Calculated properties

[PBE+D3(BJ)] Ga2InAs3 (space group Cmc21, orthorhombic), (110) surface plane, 12.0 Å thick: electron affinity χ = 3.99 eV
[optB88-vdW] Bi2OS2 (space group P4/nmm), sheet, 2 layers: electron affinity χ = 4.61 eV
[PBE+D3(BJ)] LaH2F (space group P6/mmm), (11-20) surface, 4.1 Å film: electron affinity χ = 1.65 eV
[HSE06@PBE] Zn2GeP2Cl2 (space group C2, monoclinic), two-dimensional crystal, layer count 2 (remark: doubtful): electron affinity χ = 3.66 eV